Relaxed structures from a DFT study of N on O's site next to Sr on Zr's site in ZrO2 (P21/c)

They can include metastable forms and reference structures, such as a clean host or a free molecule. Learned potentials proposed many of the starting structures, and made any amorphous part.

A periodic cell (NO95SrZr47, charge +3), relaxed in HSE06:
144
Lattice="-4.2653 -10.3944 -5.2491 4.2653 -10.3944 5.2491 -11.1837 5.1972 5.2491" pbc="T T T"
Zr -3.315 -10.09 -3.714
O -4.941 -9.064 -2.758
O -4.43 -11.699 -2.496
O -4.441 -6.514 -2.478
O -7.733 -9.542 -1.895
O -2.589 -9.46 -1.872
O -2.587 -14.715 -1.823
Zr -6.046 -10.588 -1.51
Zr -6.014 -5.352 -1.497
O -2.592 -4.359 -1.391
Zr -8.953 -8.022 -1.126
Zr -3.804 -8.006 -1.084
Zr -3.776 -13.236 -1.017
O -2.073 -17.364 -0.835
O -7.235 -12.083 -0.835
O -2.109 -12.078 -0.762
O -12.445 -6.87 -0.782
O -7.273 -6.88 -0.806
O -2.042 -6.892 -0.775
N -3.027 -4.597 -0.252
O -0.225 -14.335 -0.152
O -0.157 -19.472 -0.122
O -5.377 -14.343 -0.093
O -5.389 -9.168 -0.145
O -0.214 -9.156 -0.107
O -10.556 -9.121 -0.134
O -0.248 -3.958 -0.091
O -10.556 -3.918 -0.114
O -5.392 -4.002 0.033
O -0.016 -1.259 -0.019
O -4.937 -11.674 0.107
O -4.966 -6.561 0.139
O -10.085 -6.466 0.105
O -2.778 -3.708 0.592
O -8.2 -8.747 0.717
O -3.033 -13.924 0.79
O -3.034 -8.717 0.763
O -13.312 -3.451 0.793
O -8.216 -3.516 0.793
Zr -1.383 -17.972 1.109
Zr -6.491 -12.772 1.095
Zr -1.354 -12.776 1.118
Zr -11.645 -7.583 1.095
Zr -6.56 -7.607 1.079
Zr -1.359 -7.573 1.116
Zr -11.609 -2.361 1.115
Zr -6.481 -2.415 1.071
Zr -1.084 -2.373 1.293
Zr -4.251 -15.387 1.549
Zr 0.831 -15.434 1.459
Zr -9.412 -10.175 1.519
Zr -4.285 -10.181 1.516
Zr 0.845 -10.197 1.519
Zr -9.407 -4.991 1.515
O -2.567 -1.09 1.539
Zr -4.302 0.226 1.492
Zr -4.417 -5.126 1.609
Zr 0.939 -5.012 1.559
O -2.514 -16.472 1.832
O -12.875 -6.088 1.824
O -7.686 -0.899 1.847
O -2.714 -11.371 1.865
O -7.73 -11.321 1.85
O -7.733 -6.155 1.89
O -2.59 -6.131 1.869
O -5.819 -14.259 2.517
O -0.567 -14.276 2.461
O -10.985 -9.076 2.489
O -5.855 -9.047 2.505
O -0.609 -8.984 2.501
O -10.965 -3.876 2.514
O -5.821 1.327 2.5
O -0.438 -11.521 2.555
O -5.871 -3.888 2.574
O -0.63 -3.859 2.575
O -5.362 -16.926 2.737
O -10.501 -11.738 2.73
O -5.403 -11.718 2.748
O -10.542 -6.554 2.737
O -0.227 -6.484 2.75
O -10.418 -1.395 2.748
O -5.349 -1.351 2.722
O -5.397 -6.527 2.763
O -3.448 -4.21 3.275
O -8.64 -14.665 3.395
O -3.462 -14.671 3.41
O -8.628 -9.442 3.391
O -3.516 -9.428 3.382
O -8.651 -4.341 3.423
O -8.655 0.881 3.433
O 1.595 -9.724 3.573
Zr -6.929 -15.802 3.729
Zr -12.076 -10.619 3.709
Zr -6.932 -10.583 3.712
Zr -1.903 -10.594 3.72
Zr -12.079 -5.425 3.717
Zr -1.805 -5.415 3.736
Zr -11.844 -0.356 3.734
Zr -6.922 -0.235 3.711
Zr -6.969 -5.419 3.772
Sr 0.856 -12.496 4.013
Zr -4.71 -13.212 4.148
Zr -4.687 -2.815 4.123
Zr -9.821 2.373 4.132
Zr -9.77 -13.151 4.151
Zr -9.86 -8.015 4.166
Zr -4.717 -8.002 4.176
Zr 0.441 -8.008 4.158
Zr -9.801 -2.897 4.183
O -3.047 -12.08 4.486
O -8.152 -12.014 4.525
O -3.041 -6.826 4.501
O -8.124 -1.733 4.466
O -8.211 -6.838 4.61
O -1.145 -9.073 5.114
O -6.247 -3.935 5.15
O -6.273 -9.112 5.15
O -5.792 -1.258 5.345
O -10.969 -11.647 5.361
O -5.805 -11.644 5.375
O -0.785 -11.541 5.369
O -10.94 -6.479 5.357
O -5.829 -6.468 5.373
O -0.641 -6.472 5.359
O -10.879 -1.311 5.381
O -3.92 -8.697 6.03
O -3.891 -3.529 5.976
O -9.097 -8.75 6.118
O 1.198 -8.688 6.051
O -9.014 -3.588 6.09
O -9.158 1.77 6.062
Zr -2.208 -7.57 6.34
Zr -7.345 -2.363 6.308
Zr -7.392 -7.612 6.381
Zr -5.07 -4.995 6.734
Zr -5.083 -10.182 6.755
O -3.42 -6.101 7.102
O -8.554 -0.89 7.058
O -8.555 -11.253 7.2
O -8.734 -6.366 7.437
O -6.689 -3.856 7.734
O -6.718 -9.096 7.792
O -6.231 -6.514 7.952
Zr -7.655 -5.195 8.861

A periodic cell (NO95SrZr47, charge +2, net moment 1 μB), relaxed in HSE06:
144
Lattice="-4.2653 -10.3944 -5.2491 4.2653 -10.3944 5.2491 -11.1837 5.1972 5.2491" pbc="T T T"
Zr -3.343 -10.166 -3.734
O -4.955 -9.078 -2.765
O -4.592 -11.759 -2.508
O -4.452 -6.542 -2.504
O -7.752 -9.486 -1.965
O -2.637 -9.527 -1.868
O -2.508 -4.437 -1.88
O -2.551 -14.7 -1.838
Zr -6.017 -10.539 -1.469
Zr -6.003 -5.365 -1.506
Zr -8.936 -7.99 -1.074
Zr -3.788 -8.006 -1.088
Zr -3.779 -13.242 -1.048
O -7.23 -12.071 -0.922
O -2.136 -12.077 -0.757
O -2.066 -6.967 -0.807
O -12.45 -6.874 -0.785
O -2.119 -17.301 -0.695
O -7.26 -6.857 -0.748
O -0.129 -19.452 -0.118
O -5.392 -14.326 -0.111
O -0.202 -14.309 -0.149
O -0.237 -9.159 -0.111
O -10.53 -9.131 -0.114
O -5.391 -9.13 -0.127
O -10.534 -3.953 -0.135
O -0.252 -3.955 -0.087
O -5.435 -3.99 -0.013
O -0.025 -1.316 0.006
O -4.939 -11.645 0.114
O -10.089 -6.487 0.112
O -4.887 -6.485 0.122
O -8.165 -8.731 0.734
O -3.04 -13.945 0.772
O -3.051 -8.71 0.779
O -13.294 -3.538 0.783
O -8.227 -3.523 0.763
O -2.951 -3.397 1.015
Zr -1.219 -17.897 1.128
Zr -6.479 -12.772 1.091
Zr -1.346 -12.78 1.114
Zr -11.65 -7.603 1.095
Zr -1.361 -7.571 1.09
Zr -6.492 -7.547 1.102
Zr -11.588 -2.397 1.097
Zr -6.532 -2.433 1.075
Zr -1.186 -2.635 1.231
O -2.486 -0.765 1.369
Zr -4.241 -15.4 1.545
Zr -9.396 -10.176 1.519
Zr -4.267 -10.178 1.538
Zr 0.849 -10.194 1.529
Zr 0.974 -5.055 1.533
Zr -9.409 -4.996 1.524
Zr -4.258 -4.949 1.534
Zr 0.956 -15.349 1.558
Zr -4.572 0.216 1.599
O -7.692 -11.287 1.807
O -12.916 -6.162 1.844
O -2.527 -6.068 1.827
O -2.599 -16.645 1.879
O -2.677 -11.363 1.869
O -7.743 -6.158 1.899
O -7.694 -0.897 1.864
O -0.722 -14.325 2.416
O -5.818 -14.258 2.493
O -10.98 -9.084 2.492
O -5.831 -9.037 2.511
O -0.678 -9.014 2.507
O -10.98 -3.903 2.512
O -5.925 1.367 2.538
O -0.372 -11.557 2.608
O -0.578 -3.948 2.586
O -5.82 -3.831 2.552
O -5.378 -16.929 2.744
O -5.392 -11.724 2.736
O -10.551 -6.548 2.726
O -5.371 -6.498 2.741
O -0.206 -6.526 2.743
O -10.467 -1.372 2.726
O -10.496 -11.737 2.752
O -5.373 -1.299 2.768
O 1.715 -9.355 3.291
O -8.632 -14.682 3.385
O -3.475 -14.704 3.393
O -8.617 -9.451 3.377
O -3.505 -9.462 3.408
O -8.612 -4.262 3.356
O -8.67 0.898 3.431
O -3.516 -4.34 3.47
Zr -6.936 -15.811 3.726
Zr -6.927 -10.59 3.713
Zr -1.859 -10.612 3.71
Zr -12.094 -5.438 3.722
Zr -6.944 -5.403 3.736
Zr -1.813 -5.424 3.749
Zr -12.065 -0.275 3.683
Zr -12.052 -10.612 3.751
Zr -7.006 -0.23 3.772
Zr -9.76 -13.176 4.147
Zr -4.705 -13.221 4.123
Sr 0.592 -13.024 4.102
Zr 0.436 -7.954 4.061
Zr -9.859 2.39 4.13
Zr -9.844 -8.007 4.154
Zr -4.728 -7.999 4.154
Zr -9.852 -2.865 4.154
Zr -4.69 -2.814 4.154
O -8.101 -12.081 4.458
O -3.029 -12.113 4.452
O -2.996 -6.904 4.461
O -8.183 -1.687 4.512
O -8.208 -6.774 4.6
O -6.28 -9.113 5.139
O -6.252 -3.936 5.148
O -1.045 -9.038 5.176
O -10.957 -6.48 5.344
O -5.782 -11.653 5.355
O -10.926 -11.636 5.385
O -0.832 -11.535 5.422
O -5.813 -6.466 5.369
O -0.642 -6.464 5.361
O -10.931 -1.302 5.385
O -5.827 -1.275 5.37
N 1.981 -10.352 5.581
O 1.451 -9.149 5.886
O -9.043 -8.718 6.006
O -3.931 -8.697 6.031
O -9.009 -3.63 5.971
O -3.928 -3.452 6.025
O -9.113 1.69 6.022
Zr -2.26 -7.542 6.333
Zr -7.373 -2.406 6.331
Zr -7.393 -7.569 6.383
Zr -5.105 -4.974 6.745
Zr -5.129 -10.187 6.767
O -8.54 -11.358 7.052
O -3.422 -6.062 7.065
O -8.583 -0.979 7.141
O -8.757 -6.352 7.473
O -6.693 -9.048 7.767
O -6.7 -3.871 7.754
O -6.237 -6.478 7.963
Zr -7.733 -5.234 8.911

A periodic cell (NO95SrZr47, charge +3), relaxed in DD-r2SCAN (20.6% exact exchange):
144
Lattice="-4.2734 -10.3983 -5.2344 4.2734 -10.3983 5.2344 -11.1317 5.1992 5.2344" pbc="T T T"
Zr -3.325 -10.1 -3.704
O -4.948 -9.066 -2.743
O -4.425 -11.705 -2.494
O -4.433 -6.518 -2.471
O -7.733 -9.562 -1.873
O -2.606 -14.745 -1.794
O -2.607 -9.483 -1.846
Zr -6.035 -10.587 -1.503
Zr -6.002 -5.345 -1.492
O -2.596 -4.367 -1.395
Zr -8.934 -8.018 -1.121
Zr -3.8 -8.002 -1.078
Zr -3.771 -13.233 -1.014
O -2.051 -17.395 -0.853
O -7.205 -12.103 -0.845
O -2.089 -12.105 -0.779
O -12.396 -6.897 -0.798
O -7.241 -6.901 -0.823
O -2.034 -6.9 -0.781
N -3.025 -4.599 -0.255
O -0.168 -19.481 -0.111
O -5.371 -14.348 -0.086
O -0.233 -14.338 -0.14
O -5.383 -9.168 -0.136
O -0.223 -9.156 -0.098
O -10.537 -9.125 -0.125
O -0.259 -3.959 -0.089
O -10.535 -3.92 -0.105
O -5.372 -3.997 0.033
O -4.917 -11.674 0.104
O -4.949 -6.556 0.138
O -10.05 -6.465 0.103
O -2.77 -3.71 0.585
O -8.191 -8.728 0.733
O -3.041 -13.902 0.81
O -3.038 -8.698 0.781
O -8.204 -3.495 0.811
O -13.293 -3.429 0.813
Zr -1.372 -17.981 1.109
Zr -6.468 -12.779 1.095
Zr -1.345 -12.785 1.121
Zr -11.609 -7.59 1.096
Zr -6.535 -7.612 1.078
Zr -1.35 -7.579 1.116
Zr -11.572 -2.367 1.114
Zr -6.458 -2.416 1.068
Zr -1.078 -2.384 1.288
Zr -4.235 -15.395 1.544
Zr 0.836 -15.439 1.462
Zr -9.382 -10.181 1.516
Zr -4.271 -10.186 1.515
Zr 0.845 -10.205 1.519
Zr -9.378 -4.996 1.512
O -2.552 -1.084 1.519
Zr -4.286 0.223 1.49
Zr -4.395 -5.126 1.605
Zr 0.942 -5.016 1.556
O -2.483 -16.451 1.805
O -7.688 -11.303 1.83
O -2.682 -11.348 1.84
O -12.813 -6.064 1.801
O -7.644 -0.876 1.825
O -7.69 -6.135 1.868
O -2.564 -6.115 1.853
O -5.801 -14.26 2.517
O -0.564 -14.281 2.468
O -10.953 -9.074 2.492
O -5.838 -9.044 2.504
O -0.61 -8.992 2.505
O -10.933 -3.872 2.515
O -5.804 1.331 2.501
O -0.421 -11.535 2.552
O -5.85 -3.886 2.569
O -0.625 -3.86 2.574
O -5.332 -16.933 2.726
O -10.456 -11.742 2.722
O -5.371 -11.722 2.737
O -10.496 -6.555 2.727
O -0.209 -6.492 2.738
O -10.373 -1.395 2.736
O -5.32 -1.351 2.712
O -5.367 -6.529 2.756
O -3.433 -4.22 3.279
O -8.621 -14.691 3.41
O -3.457 -14.697 3.42
O -8.606 -9.462 3.4
O -3.513 -9.453 3.397
O -8.633 -4.362 3.433
O -8.64 0.856 3.45
O 1.585 -9.749 3.591
Zr -6.895 -15.801 3.722
Zr -12.027 -10.616 3.704
Zr -6.898 -10.58 3.705
Zr -1.876 -10.591 3.712
Zr -12.031 -5.419 3.71
Zr -1.783 -5.412 3.728
Zr -11.795 -0.349 3.724
Zr -6.89 -0.228 3.704
Zr -6.934 -5.414 3.763
Sr 0.881 -12.501 4.007
Zr -9.732 -13.15 4.143
Zr -4.683 -13.209 4.138
Zr 0.455 -8.007 4.149
Zr -4.66 -2.807 4.114
Zr -9.781 2.382 4.121
Zr -9.82 -8.011 4.156
Zr -4.69 -7.999 4.167
Zr -9.759 -2.89 4.172
O -8.069 -1.755 4.438
O -3.006 -12.104 4.455
O -8.098 -12.039 4.497
O -3.004 -6.843 4.477
O -8.159 -6.855 4.583
O -6.243 -9.116 5.141
O -1.13 -9.076 5.108
O -6.218 -3.936 5.142
O -11.139 3.94 5.217
O -10.911 -11.648 5.344
O -10.885 -6.475 5.34
O -0.612 -6.471 5.341
O -5.75 -1.254 5.328
O -5.763 -11.644 5.357
O -0.76 -11.54 5.353
O -5.788 -6.465 5.358
O -10.822 -1.307 5.363
O -3.905 -8.672 6.04
O -3.875 -3.507 5.98
O -9.06 -8.736 6.118
O 1.203 -8.668 6.056
O -8.981 -3.568 6.096
O -9.136 1.803 6.073
Zr -2.178 -7.575 6.328
Zr -7.3 -2.366 6.295
Zr -7.345 -7.616 6.365
Zr -5.046 -10.188 6.736
Zr -5.033 -4.998 6.72
O -8.484 -0.86 7.019
O -3.367 -6.077 7.068
O -8.494 -11.243 7.169
O -8.676 -6.351 7.405
O -6.649 -3.852 7.721
O -6.676 -9.092 7.774
O -6.181 -6.514 7.932
Zr -7.607 -5.193 8.847

A periodic cell (NO95SrZr47, charge +2, net moment 1 μB), relaxed in DD-r2SCAN (20.6% exact exchange):
144
Lattice="-4.2734 -10.3983 -5.2344 4.2734 -10.3983 5.2344 -11.1317 5.1992 5.2344" pbc="T T T"
Zr -3.346 -10.174 -3.727
O -4.954 -9.079 -2.76
O -4.566 -11.759 -2.509
O -4.439 -6.549 -2.509
O -7.743 -9.495 -1.947
O -2.563 -14.724 -1.82
O -2.653 -9.557 -1.844
O -2.54 -4.484 -1.842
Zr -6.002 -10.539 -1.471
Zr -5.983 -5.358 -1.505
Zr -8.912 -7.984 -1.073
Zr -3.777 -8.003 -1.091
Zr -3.77 -13.24 -1.047
O -7.193 -12.096 -0.945
O -2.11 -12.105 -0.778
O -2.033 -7.005 -0.834
O -12.398 -6.9 -0.81
O -7.225 -6.872 -0.762
O -2.1 -17.319 -0.711
O -0.13 -19.461 -0.12
O -5.381 -14.335 -0.107
O -0.205 -14.316 -0.147
O -0.239 -9.163 -0.105
O -10.506 -9.134 -0.112
O -5.379 -9.132 -0.126
O -10.506 -3.954 -0.131
O -0.266 -3.954 -0.085
O -5.413 -3.986 -0.019
O -0.022 -1.313 0.002
O -4.914 -11.648 0.104
O -10.052 -6.484 0.106
O -4.859 -6.48 0.111
O -8.15 -8.711 0.747
O -3.039 -13.93 0.785
O -3.055 -8.684 0.797
O -13.269 -3.508 0.801
O -8.208 -3.501 0.775
O -2.96 -3.362 1.038
Zr -1.206 -17.908 1.119
Zr -6.451 -12.78 1.087
Zr -1.333 -12.788 1.11
Zr -11.608 -7.608 1.09
Zr -6.461 -7.552 1.094
Zr -1.348 -7.578 1.084
Zr -11.546 -2.4 1.092
Zr -6.497 -2.434 1.065
Zr -1.182 -2.628 1.236
O -2.461 -0.747 1.392
Zr -4.222 -15.409 1.538
Zr 0.961 -15.361 1.55
Zr -9.36 -10.182 1.511
Zr -4.249 -10.184 1.53
Zr 0.856 -10.202 1.523
Zr 0.974 -5.056 1.525
Zr -9.373 -5 1.516
Zr -4.233 -4.952 1.521
Zr -4.548 0.214 1.593
O -7.641 -11.265 1.779
O -2.642 -11.341 1.838
O -12.847 -6.135 1.813
O -2.487 -6.039 1.793
O -7.643 -0.869 1.833
O -2.573 -16.639 1.857
O -7.696 -6.141 1.875
O -0.711 -14.326 2.412
O -5.794 -14.259 2.49
O -10.942 -9.083 2.486
O -5.81 -9.036 2.506
O -0.67 -9.017 2.503
O -10.943 -3.9 2.507
O -5.794 -3.83 2.541
O -5.9 1.37 2.533
O -0.353 -11.564 2.598
O -0.572 -3.943 2.584
O -5.343 -16.937 2.731
O -10.445 -11.741 2.735
O -5.354 -11.729 2.72
O -10.498 -6.55 2.713
O -5.331 -6.501 2.722
O -0.184 -6.53 2.726
O -10.416 -1.374 2.71
O -5.341 -1.303 2.753
O 1.72 -9.37 3.289
O -8.608 -14.711 3.393
O -3.461 -14.726 3.396
O -8.59 -9.473 3.385
O -3.501 -9.492 3.42
O -8.584 -4.28 3.356
O -8.651 0.874 3.442
O -3.508 -4.369 3.48
Zr -6.896 -15.808 3.713
Zr -11.999 -10.608 3.735
Zr -6.886 -10.587 3.701
Zr -1.83 -10.61 3.699
Zr -12.04 -5.433 3.71
Zr -6.901 -5.397 3.719
Zr -1.788 -5.421 3.737
Zr -12.01 -0.268 3.675
Zr -6.968 -0.223 3.759
Zr 0.453 -7.953 4.049
Zr -9.713 -13.173 4.13
Zr -4.671 -13.219 4.109
Sr 0.637 -13.017 4.08
Zr -9.798 -8.004 4.141
Zr -4.695 -7.996 4.137
Zr -9.805 -2.861 4.138
Zr -4.656 -2.808 4.134
Zr -9.816 2.398 4.116
O -8.036 -12.111 4.419
O -2.978 -12.137 4.417
O -2.943 -6.936 4.42
O -8.121 -1.71 4.475
O -8.153 -6.786 4.574
O -6.247 -9.115 5.128
O -6.214 -3.936 5.13
O -1.025 -9.042 5.163
O -5.732 -11.652 5.331
O -10.895 -6.478 5.324
O -5.764 -6.463 5.344
O -0.606 -6.466 5.34
O -5.777 -1.27 5.346
O -10.862 -11.638 5.36
O -0.789 -11.535 5.398
O -10.867 -1.297 5.361
N 2.001 -10.348 5.579
O 1.472 -9.141 5.877
O -9.008 -8.699 6.01
O -3.915 -8.669 6.037
O -8.964 -3.619 5.963
O -3.907 -3.424 6.025
O -9.085 1.721 6.024
Zr -2.225 -7.549 6.314
Zr -7.321 -2.408 6.308
Zr -7.34 -7.576 6.361
Zr -5.087 -10.194 6.746
Zr -5.059 -4.976 6.718
O -8.458 -11.324 7.003
O -3.357 -6.032 7.015
O -8.512 -0.954 7.095
O -8.7 -6.357 7.455
O -6.65 -3.868 7.728
O -6.653 -9.047 7.751
O -6.179 -6.478 7.932
Zr -7.67 -5.232 8.883

A periodic cell (NO95SrZr47, charge +3), relaxed in r2SCAN:
144
Lattice="-4.2817 -10.4501 -5.2588 4.2817 -10.4501 5.2588 -11.1779 5.2251 5.2588" pbc="T T T"
Zr -3.332 -10.147 -3.723
O -4.965 -9.111 -2.757
O -4.43 -11.764 -2.502
O -4.445 -6.553 -2.484
O -7.759 -9.612 -1.876
O -2.613 -9.532 -1.85
O -2.613 -14.822 -1.797
Zr -6.053 -10.647 -1.511
Zr -6.021 -5.38 -1.5
O -2.612 -4.384 -1.413
Zr -8.965 -8.064 -1.128
Zr -3.818 -8.049 -1.085
Zr -3.786 -13.305 -1.021
O -2.057 -17.484 -0.861
O -7.23 -12.168 -0.853
O -2.096 -12.169 -0.788
O -12.436 -6.935 -0.807
O -7.265 -6.94 -0.832
O -2.045 -6.937 -0.789
N -3.045 -4.623 -0.255
O -0.172 -19.575 -0.112
O -5.394 -14.422 -0.087
O -0.239 -14.409 -0.142
O -10.578 -9.172 -0.127
O -5.407 -9.217 -0.138
O -0.229 -9.202 -0.101
O -0.258 -3.978 -0.091
O -10.575 -3.94 -0.106
O -5.392 -4.018 0.025
O -4.932 -11.732 0.106
O -4.966 -6.591 0.138
O -10.081 -6.496 0.105
O -2.776 -3.715 0.597
O -8.223 -8.766 0.743
O -3.055 -13.967 0.819
O -3.051 -8.739 0.788
O -8.232 -3.511 0.818
O -13.341 -3.442 0.823
Zr -1.375 -18.066 1.116
Zr -6.491 -12.838 1.103
Zr -1.351 -12.845 1.127
Zr -11.649 -7.624 1.103
Zr -6.559 -7.644 1.086
Zr -1.354 -7.613 1.123
Zr -11.613 -2.372 1.123
Zr -6.481 -2.421 1.076
Zr -1.081 -2.391 1.294
Zr -4.256 -15.468 1.55
Zr 0.834 -15.509 1.47
Zr 0.845 -10.252 1.524
Zr -9.419 -10.228 1.521
Zr -4.29 -10.232 1.519
Zr -9.415 -5.015 1.518
O -2.561 -1.081 1.532
Zr -4.302 0.229 1.496
Zr -4.409 -5.149 1.606
Zr 0.94 -5.036 1.561
O -2.496 -16.53 1.808
O -7.715 -11.354 1.833
O -2.694 -11.402 1.843
O -12.86 -6.092 1.804
O -7.675 -0.88 1.829
O -7.72 -6.16 1.871
O -2.575 -6.147 1.861
O -5.83 -14.33 2.529
O -0.575 -14.35 2.478
O -10.998 -9.119 2.503
O -5.866 -9.088 2.515
O -0.617 -9.037 2.515
O -10.978 -3.889 2.526
O -5.831 1.337 2.511
O -0.424 -11.593 2.566
O -5.875 -3.903 2.573
O -0.634 -3.88 2.585
O -5.351 -17.019 2.741
O -10.493 -11.801 2.735
O -10.532 -6.588 2.741
O -5.34 -1.358 2.727
O -5.39 -11.782 2.752
O -5.384 -6.562 2.767
O -0.209 -6.526 2.753
O -10.414 -1.399 2.753
O -3.453 -4.25 3.305
O -8.658 -14.77 3.432
O -3.475 -14.775 3.442
O -8.642 -9.514 3.421
O -3.531 -9.503 3.418
O -8.667 -4.385 3.454
O -8.673 0.859 3.469
O 1.587 -9.802 3.613
Zr -6.922 -15.885 3.742
Zr -12.073 -10.673 3.724
Zr -6.924 -10.636 3.725
Zr -1.888 -10.649 3.731
Zr -12.076 -5.451 3.729
Zr -1.791 -5.446 3.749
Zr -11.849 -0.349 3.745
Zr -6.917 -0.233 3.724
Zr -6.96 -5.445 3.78
Sr 0.889 -12.559 4.028
Zr -4.684 -2.827 4.131
Zr -9.822 2.39 4.139
Zr -4.708 -13.281 4.156
Zr -9.772 -13.22 4.161
Zr -9.861 -8.057 4.173
Zr 0.452 -8.051 4.167
Zr -4.714 -8.042 4.184
Zr -9.804 -2.907 4.19
O -3.021 -12.169 4.47
O -8.129 -12.103 4.512
O -3.018 -6.884 4.493
O -8.106 -1.764 4.455
O -8.191 -6.894 4.596
O -1.142 -9.124 5.13
O -6.274 -9.162 5.164
O -6.25 -3.956 5.162
O -11.18 3.963 5.243
O -10.953 -11.703 5.37
O -5.786 -11.702 5.385
O -0.765 -11.6 5.38
O -10.927 -6.507 5.367
O -5.811 -6.496 5.384
O -0.616 -6.505 5.368
O -10.868 -1.312 5.391
O -5.775 -1.26 5.354
O -3.899 -3.518 6.016
O -9.1 -8.777 6.149
O -3.927 -8.713 6.073
O 1.201 -8.709 6.089
O -9.023 -3.581 6.128
O -9.173 1.814 6.105
Zr -7.334 -2.373 6.325
Zr -7.378 -7.649 6.396
Zr -2.192 -7.611 6.359
Zr -5.061 -5.019 6.749
Zr -5.076 -10.233 6.768
O -8.523 -0.861 7.047
O -3.386 -6.103 7.094
O -8.536 -11.298 7.199
O -8.715 -6.378 7.432
O -6.715 -9.137 7.809
O -6.684 -3.87 7.755
O -6.209 -6.549 7.97
Zr -7.64 -5.22 8.887

A periodic cell (NO95SrZr47, charge +2, net moment 1 μB), relaxed in r2SCAN:
144
Lattice="-4.2817 -10.4501 -5.2588 4.2817 -10.4501 5.2588 -11.1779 5.2251 5.2588" pbc="T T T"
Zr -3.354 -10.221 -3.746
O -4.97 -9.123 -2.771
O -4.573 -11.819 -2.518
O -4.448 -6.581 -2.519
O -7.769 -9.547 -1.949
O -2.57 -14.801 -1.822
O -2.659 -9.608 -1.847
O -2.549 -4.51 -1.847
Zr -6.018 -10.597 -1.478
Zr -5.999 -5.388 -1.51
Zr -3.783 -13.311 -1.053
Zr -8.942 -8.029 -1.081
Zr -3.792 -8.049 -1.099
O -7.218 -12.158 -0.95
O -2.115 -12.17 -0.788
O -2.039 -7.043 -0.844
O -12.438 -6.939 -0.82
O -7.247 -6.91 -0.773
O -2.105 -17.406 -0.721
O -0.134 -19.557 -0.12
O -5.403 -14.408 -0.108
O -0.21 -14.389 -0.148
O -10.546 -9.181 -0.115
O -5.402 -9.178 -0.126
O -0.244 -9.21 -0.108
O -10.547 -3.975 -0.133
O -0.27 -3.973 -0.088
O -5.433 -4.004 -0.022
O -0.019 -1.316 0.004
O -4.928 -11.706 0.106
O -10.084 -6.515 0.108
O -4.873 -6.51 0.113
O -3.052 -13.995 0.796
O -8.183 -8.748 0.758
O -3.068 -8.723 0.805
O -13.317 -3.521 0.811
O -8.239 -3.514 0.785
O -2.972 -3.377 1.045
Zr -1.21 -17.994 1.125
Zr -6.473 -12.839 1.094
Zr -1.337 -12.847 1.117
Zr -11.647 -7.642 1.096
Zr -6.483 -7.584 1.101
Zr -1.354 -7.61 1.09
Zr -11.585 -2.407 1.099
Zr -6.52 -2.442 1.073
Zr -1.183 -2.639 1.242
O -2.468 -0.753 1.41
Zr -4.241 -15.481 1.544
Zr -9.397 -10.229 1.516
Zr -4.268 -10.23 1.535
Zr 0.854 -10.246 1.528
Zr 0.975 -5.077 1.53
Zr -9.411 -5.02 1.521
Zr -4.252 -4.972 1.527
Zr 0.96 -15.433 1.555
Zr -4.567 0.218 1.599
O -2.654 -11.393 1.84
O -7.67 -11.318 1.783
O -12.893 -6.162 1.815
O -2.499 -6.066 1.797
O -7.673 -0.869 1.835
O -2.583 -16.717 1.859
O -7.723 -6.165 1.876
O -0.719 -14.393 2.424
O -5.821 -14.329 2.501
O -10.987 -9.127 2.496
O -5.839 -9.079 2.516
O -0.68 -9.061 2.511
O -10.989 -3.919 2.517
O -5.927 1.379 2.543
O -0.356 -11.621 2.613
O -0.58 -3.965 2.596
O -5.821 -3.849 2.551
O -5.362 -17.022 2.745
O -10.482 -11.801 2.748
O -5.373 -11.788 2.734
O -10.535 -6.584 2.727
O -0.186 -6.562 2.739
O -5.35 -6.534 2.736
O -10.453 -1.382 2.723
O -5.361 -1.31 2.765
O 1.722 -9.415 3.305
O -8.643 -14.789 3.415
O -3.479 -14.804 3.419
O -8.627 -9.526 3.407
O -3.52 -9.542 3.441
O -8.62 -4.306 3.378
O -3.524 -4.392 3.5
O -8.688 0.874 3.464
Zr -6.923 -15.892 3.732
Zr -1.842 -10.665 3.718
Zr -6.913 -10.644 3.72
Zr -12.085 -5.465 3.729
Zr -6.928 -5.429 3.739
Zr -12.057 -0.273 3.693
Zr -12.044 -10.667 3.755
Zr -1.798 -5.453 3.757
Zr -6.996 -0.229 3.777
Zr -4.695 -13.29 4.126
Zr -9.754 -13.244 4.147
Sr 0.635 -13.082 4.099
Zr 0.448 -7.997 4.067
Zr -9.857 2.407 4.134
Zr -9.84 -8.05 4.158
Zr -4.72 -8.04 4.155
Zr -9.849 -2.88 4.155
Zr -4.678 -2.826 4.152
O -8.069 -12.175 4.435
O -2.993 -12.202 4.431
O -2.96 -6.974 4.436
O -8.154 -1.724 4.489
O -8.186 -6.827 4.587
O -6.28 -9.162 5.151
O -1.041 -9.089 5.183
O -6.246 -3.957 5.152
O -10.904 -11.696 5.386
O -5.755 -11.709 5.357
O -0.795 -11.595 5.423
O -10.936 -6.511 5.351
O -5.789 -6.494 5.371
O -0.612 -6.499 5.367
O -10.91 -1.301 5.386
O -5.801 -1.276 5.371
N 1.991 -10.405 5.599
O 1.465 -9.177 5.908
O -9.049 -8.74 6.043
O -9.004 -3.633 5.995
O -3.938 -8.708 6.071
O -3.929 -3.438 6.058
O -9.126 1.735 6.057
Zr -2.24 -7.583 6.345
Zr -7.353 -2.417 6.338
Zr -7.373 -7.607 6.394
Zr -5.087 -4.997 6.748
Zr -5.117 -10.24 6.776
O -8.497 -11.376 7.03
O -3.377 -6.058 7.042
O -8.55 -0.954 7.12
O -8.742 -6.387 7.485
O -6.691 -9.091 7.785
O -6.687 -3.887 7.764
O -6.207 -6.512 7.971
Zr -7.709 -5.261 8.927
